We ran WC on Sc4AlGaN6 (C2/m, no. 12) (remark: doubtful: it includes the strain energy of another functional's geometry) and found that its energy of mixing from Sc2AlN3 and Sc2GaN3 in the Immm structure is -0.454 meV/atom.